PET-OMAD-S (machine-learned potential) predicts that a neutral Ga monovacancy (site 5 of 5) in Ga5InN5Sb (P3m1, no. 156) (36-atom cell, from the pure elements) has a defect formation energy of 5.65 eV.

PBEsol predicts that the (010) surface of La2AgCu (Pmn21) (15.0 Å film) has a WF of 2.57 eV.

HSE06 predicts that neutral Mg on the Pd site in LaMgPdSi2 (I-4m2, no. 119) (25-atom cell) has an electronic DOS in a window of about ±0.4 eV centered on the Fermi energy of 0.209 states/eV per atom.

MACE-MPA-0 (machine-learned potential) gives Cl4Cu6S3Se (R3, no. 146) a Voigt–Reuss–Hill shear modulus of 9.64 GPa, a VRH Young's modulus of 26.87 GPa, a maximum phonon frequency at Γ (simulation cell) of 336.5 1/cm, a Cu3Se2Cl2–Cu3S2Cl2 mixing energy (I213 endmembers as reference) of 2.281 meV/atom, a Hill-averaged Poisson ratio of 0.394 and a longitudinal wave speed c_L in a polycrystal of 3.801 km/s.

SevenNet-l3i5 (machine-learned potential) predicts that FePt4 (I4/m) has a Voigt–Reuss–Hill shear modulus of 40.19 GPa, a VRH Young's modulus of 114.0 GPa, an elastic stiffness c11 of 278.4 GPa, an elastic stiffness c12 of 201.4 GPa, an elastic stiffness c13 of 212.3 GPa and an elastic stiffness c33 of 302.9 GPa.

PET-MAD-S 1.6 (machine-learned potential) gives neutral interstitial H in Pb3S5Sn2 (Immm, no. 71) (30-atom cell, from the pure elements) a defect formation energy of 0.93 eV.

PET-OMat-S (machine-learned potential) predicts that Nb2MoSiGe (Pmc21) has an E_f of -0.41 eV per atom.

r2SCAN+D3(BJ) predicts that ZrOHBr (R3m) has a mean atomic volume of 14.6 Å³ per atom.

r2SCAN+D3(BJ) predicts that Sn substituting for Bi (site 3 of 3) in ScBi3Sb2Te9 (P3m1) (1 in 9) has a substitution energy of 0.15 eV.

HSE06 predicts that neutral Ir on the Ta site in Ir6TaW (P4/mmm, no. 123) (32-atom cell, from the pure elements) (remark: doubtful: it includes the strain energy of another functional's geometry) has a defect formation energy of 3.81 eV.

r2SCAN+rVV10 predicts that the Ba2CrFO3 (100) surface (P4/nmm, no. 129) (3.9 Å film) (remark: doubtful: it includes the strain energy of another functional's geometry) has a surface energy σ of 0.98 J m⁻².

r2SCAN gives the Pd2Si (100) surface (P4/nmm, no. 129) (5.6 Å film) a surface energy σ of 1.42 J m⁻².